Computed values

When a slab model of the (010) surface of Bi₄In₂Ba₃ (ca. 7 Å thick, in the ordered crystal's own setting, outermost In sites occupied by Ga) is calculated with HSE12s, the conduction band minimum below the vacuum level is 2.97 eV.
We ran GAM on wolframite-type scandium niobate(110) (3.7 Å slab) and found that its conduction band minimum below the vacuum level is 3.51 eV.
We ran DFT-PBEsol on AlCd₂AgO₄(100) in I4̄2m, tetragonal (7.6 Å slab) and found that its conduction band minimum below the vacuum level is 6.21 eV.
When a nanosheet of PtSSe in P3̄m1, trigonal (1L) is calculated with BEEF-vdW (remark: doubtful), the conduction band minimum below the vacuum level is 5.21 eV.
When Cu₂BeI₄(101) in I4̄2m, tetragonal (21.0 Å slab) is calculated with DFT-HSE06, the conduction band minimum below the vacuum level is 2.40 eV.
When the (010) surface of Ba2Y2O5 in C2/m (4.3 Å film) is calculated with DFT-HSE06, the conduction band minimum below the vacuum level is 0.84 eV.
We ran r2SCAN+SOC on ZnAuLaAs₂(112̄0) in P3m1, trigonal (6.5 Å slab) and found that its conduction band minimum below the vacuum level is 3.48 eV.
When Zn₂Hg₂S₃Te(112̄0) in P3m1, trigonal (8.1 Å slab) is calculated with r2SCAN+D4, the conduction band minimum below the vacuum level is 4.17 eV.
When the (101) surface of CsPbCl2Br in P4/mbm (9.4 Å film) is calculated with N12-SX, the conduction band minimum below the vacuum level is 2.23 eV.
When a sheet of Pt2SSe3 in P21/m (2 layers) is calculated with r2SCAN+SOC, the conduction band minimum below the vacuum level is 4.64 eV.
We ran WC on BaTeS₃(001) in Pnma, orthorhombic (5.5 Å slab) and found that its conduction band minimum below the vacuum level is 2.64 eV.
We ran DFT-r2SCAN on the (100) surface of In5P3As2 in C2 (18.8 Å film) and found that its conduction band minimum below the vacuum level is 3.56 eV.
When BeMgSe₂(110) in I4̄2d, tetragonal (6.0 Å slab) is calculated with MS1, the conduction band minimum below the vacuum level is 3.10 eV.
We ran DFT-HSE06 on Cd₄SSe₃(010) in C2/m, monoclinic (7.9 Å slab) and found that its conduction band minimum below the vacuum level is 4.65 eV.
We ran r2SCAN+D3(BJ) on LiNa₂PSe₄(100) in I4̄, tetragonal (7.1 Å slab) and found that its conduction band minimum below the vacuum level is 3.66 eV.
When a nanosheet of Ge₄SSe₃ in P2₁/m, monoclinic (1L) is calculated with DFT-HSE06, the conduction band minimum below the vacuum level is 3.19 eV.
We ran DFT-PBEsol on BiSrO₂Cl(010) in P2₁/m, monoclinic (4.2 Å slab) and found that its conduction band minimum below the vacuum level is 2.64 eV.
We ran DFT-HSE06 on BiSrBaAt(112̄0) in R3m, rhombohedral (5.0 Å slab) and found that its conduction band minimum below the vacuum level is 2.39 eV.
We ran DFT-HSE06 on BeK₂Rb₂As₂(112̄0) in R3̄m, rhombohedral (14.2 Å slab) and found that its conduction band minimum below the vacuum level is 2.07 eV.
When the (110) surface of CdPo in F-43m (7.1 Å film) is calculated with DFT (LDA), the conduction band minimum below the vacuum level is 4.21 eV.
We ran vdW-DF3-opt2 on bismuth(III) sulfide(0001) in R3̄c, rhombohedral (12.4 Å slab) and found that its conduction band minimum below the vacuum level is 3.74 eV.
We ran r2SCAN+D3(BJ) on a nanosheet of Al₂Mg₂Se₅ in P3̄m1, trigonal (thickness of 2 layers) and found that its conduction band minimum below the vacuum level is 3.20 eV.
When the (11-20) surface of TlMnSbI6 in P312 (3.8 Å film) is calculated with HISS, the conduction band minimum below the vacuum level is 4.14 eV.
When lithium metazirconate(010) in Cmmm, orthorhombic (19.0 Å slab) is calculated with vdW-DF-cx, the conduction band minimum below the vacuum level is 2.41 eV.
When the (010) surface of Cu2SiSe3 in Cc (17.4 Å film) is calculated with DFT-HSE06, the conduction band minimum below the vacuum level is 4.57 eV.
We ran DFT (LDA) on AuCa₂N(110) in Cmcm, orthorhombic (3.4 Å slab) and found that its conduction band minimum below the vacuum level is 2.34 eV.
We ran HSE06+D3(BJ) on a nanosheet of PtVSe₄ in C2/m, monoclinic (1L) (remark: doubtful: this k-mesh is coarse for a metal) and found that its conduction band minimum below the vacuum level is 4.56 eV.
We ran DFT-HSE06 on orthorhombic yttrium orthoferrite(001) (5.1 Å slab) (remark: doubtful: the run may have ended in a false, metastable or unconverged electronic or spin state) and found that its conduction band minimum below the vacuum level is 4.47 eV.
When ZnMnF₄(010) in P2₁/c, monoclinic (9.6 Å slab) is calculated with LDA+U (remark: not the ground state), the conduction band minimum below the vacuum level is 5.02 eV.
When AIS(100) in Pna2₁, orthorhombic (3.5 Å slab) is calculated with DFT-r2SCAN, the conduction band minimum below the vacuum level is 3.56 eV.
We ran DFT-PBEsol on PtNaCsAs₂(100) in Cmcm, orthorhombic (6.8 Å slab) and found that its conduction band minimum below the vacuum level is 1.10 eV.
We ran r2SCAN+D3(BJ)-ATM on the (001) surface of Sr5O4 in I4/m (10.4 Å film) and found that its conduction band minimum below the vacuum level is 1.83 eV.